Computed values

r2SCAN on r2SCAN+rVV10 geometries predicts that Br-doped 2H-WSe₂ (P63/mmc) with 1.56% of Se sites substituted (5.0×10²⁰ cm⁻³) (bulk layered material, neutral dopants in a periodic supercell, r2SCAN+rVV10 lattice constants of the pristine host) (remark: not checked against measurements) has a change in the Fermi level's height above the CBM on including SOC (rigid bands of the undoped host filled with as many electrons) of -0.003 eV.
r2SCAN meta-GGA predicts that cubic ZnS (F-43m) with Br on 1.56% of the S sites (4.0×10²⁰ cm⁻³) (periodic array of neutral dopants, at the undoped r2SCAN lattice) (remark: not checked against measurements) has a change in the Fermi level's height above the CBM on including SOC (rigid bands of the undoped host filled with as many electrons) of 0.000 eV.
r2SCAN meta-GGA gives InAlP₂ (space group P-4m2) in which Zn replaces 6.25% of the In atoms (6.8×10²⁰ cm⁻³) (ordered alloy supercell, periodic charge-neutral doping, pristine r2SCAN lattice constants) (remark: not checked against measurements) a SOC-induced change in E_VBM − E_F (undoped host, rigid-band approximation, same hole concentration) of 0.025 eV.
r2SCAN meta-GGA gives GaSb (F-43m) with Ge on 3.12% of the Ga sites (5.5×10²⁰ cm⁻³) (periodic array of neutral dopants, at the undoped r2SCAN+rVV10 lattice) (remark: not checked against measurements) a change in the Fermi level's height above the CBM on including SOC (rigid bands of the undoped host filled with as many electrons) of -0.003 eV.